Simulation summary

crystal  symmetry  system  functional  remark  result
bare W(110) surface  -  ordered monolayer of the carboxylic acid C9H18O2 (R-COOH → RCOO* + ½ H2, R = octyl), 3.54 molecules per nm², 1 per cell  BEEF-vdW on rev-vdW-DF2 geometries  this kind of calculation missed its lab check; such changes were mostly too negative; a carboxylate has bent over, and binds through its carbon too  work function shift relative to the uncoated surface -0.96 eV
Al,F-codoped t-ZrO2 (P42/nmc) with 12.5% Al on the cation sublattice and 6.25% F on the anion sublattice  -  stress-free, one quasi-random Zr28Al4O60F4 cell  HSE06  not checked against measurements; the tetragonal cell is distorted, and is tetragonal only on average  calculated electronic band gap (counting any defect levels) 5.76 eV
model 4 of a 4H-SiC slab with SiO2-covered polar surfaces  -  C atom (bonded to 4 Si at 1.85 to 1.90 Å; 2.6 Å from the defect's centre; 1.4 Å into the 4H-SiC from the interface at the Si face (0001) of 4H-SiC) at a C dangling bond (backed by three Si, a C adatom on the hollow site) (charge 0; spin moment 1 μB; 0.4 Å into the amorphous SiO2 from the interface at the Si face (0001) of 4H-SiC) in a stack  HSE06  one small model of the interface  ground-state IAO charge of C -1.10 e
rutile-type TiO2 with 1 Ge substituted for Ti per 8 formula units  -  (101) film clamped to the lattice of MoO2, space group P1  r2SCAN+rVV10  not checked against measurements  average bond length dav of Ti 1.947 Å; smallest nearest-neighbor distance around Ti 1.845 Å; effective coordination number (ECoN) of Ti 5.3; maximum Ti displacement from the ideal position 0.21 Å; average bond length dav of Ge 1.904 Å; smallest nearest-neighbor distance around Ge 1.875 Å
CaIn2  P63/mmc  r2SCAN structure  r2SCAN+SOC  -  Sharvin conductance per unit area through the (0001) plane 0.0650 ×10¹⁵ S/m²; Sharvin conductance per unit area through the (10-10) plane 0.111 ×10¹⁵ S/m²; Sharvin conductance per unit area through the (11-20) plane 0.112 ×10¹⁵ S/m²; Sharvin conductance per unit area through the (10-11) plane 0.104 ×10¹⁵ S/m²
Ni + In system (two neutral atoms in free space)  -  lowest electronic state found, relative to the separate atoms  scalar-relativistic CCSD(T)  not checked against measurements  pair potential V(r) at r = 0.8 Å 383.0 eV; pair potential V(r) at r = 0.9 Å 241.6 eV; pair potential V(r) at r = 1 Å 154.2 eV; pair potential V(r) at r = 1.1 Å 98.56 eV; pair potential V(r) at r = 1.2 Å 62.33 eV; pair potential V(r) at r = 1.3 Å 39.16 eV
F_O in amorphous Ga-Zn oxide (Ga:Zn = 1:2)  -  at an O site originally bonded to Ga at 1.85 Å, Zn at 1.97 Å, Zn at 2.02 Å, Zn at 2.12 Å  HSE06  a learned potential made the glass; not checked against measurements; one site in one model  charge-state transition level (-/+) under the CBM -0.19 eV
wurtzite AlN with Hf on 6.25% of the cation sites and compensating vacancies on 2.08% of the cation sites  -  (0001) film at +2% biaxial strain, one quasi-random Al44Hf3N48 cell  PBEsol  not checked against measurements  c-axis longitudinal speed of sound under open-circuit conditions 8.81 km/s
Ru(0001)-(2×2) with 0.25 ML of O in hcp sites  -  Ru atom (in C8H10O2Ru; bonded to 6 C, and to 2 Ru of the surface) of the adsorbed product of the step Ru(dmbd)(CO)3 → Ru(dmbd)(CO)2* + CO* (dmbd = 2,3-dimethylbutadiene), coverage 0.99 per nm²  PBEsol ΔSCF on r2SCAN+rVV10 geometries  not checked against measurements; the product may have lower forms; less sure for a transition metal in a compound  core-level Ru 3d5/2 binding-energy shift (relative to Ru bonded to 7 C in gaseous Ru(dmbd)(CO)3, after adding the adsorbate-free surface's work function) -1.92 eV
zinc-blende AlAs  F-43m  interstitial Ta  r2SCAN with HSE06 band edges  a lower state may be missing  highest thermodynamically stable charge state 2 e; lower end of the stable charge-state range 0.00 e
polar orthorhombic (Pca21) ZrO2 with S on 6.25% of the anion sites  -  stress-free, Zr32O60S4 cell  r2SCAN  not checked against measurements  calculated electronic band gap (counting any defect levels) 2.71 eV
thermal Mo ALD on Mo(110) (MoCl5/purge/AlH3(N(CH3)3)/purge)  -  doses: 10 Pa for 2 s then 100 Pa for 10 s, with 5 s purges  a mean-field microkinetic model on optB88-vdW//rev-vdW-DF2 (worse than guessing on published processes)  this model missed its lab check; some by-products' volatility is assumed; saturation is unsure, as dense layers rebuild the surface; the cycles deposit an excess of the co-reactant's metal, off the film's composition, with solid MoC favoured; the co-reactant alone keeps depositing its own metal  net Mo loading per cycle at T = 200 °C 4.0 atoms/nm²